Task: estimate the PBEsol on rescaled r2SCAN geometries result for cleavage fracture on a (001) plane decorated with F_Si substitutional defects in tetragonal MoSi2 [I4/mmm] (C11b structure, F sheet of 2.44 nm⁻² or 1 per 4 primitive surface cells, uncharged cell, fracture plane between atomic layers spaced 1.33 Å, Si outermost on each face) (remark: not checked against measurements; may be of another magnetic state).
Answer: change in rigid work of separation per F atom relative to the pure crystal -2.18 eV, σ_max of the rigid traction–separation curve (estimated at the r²SCAN peak position) 31.4 GPa and relative change in peak traction compared with the pure crystal, estimated at the r2SCAN peak opening -12.5 %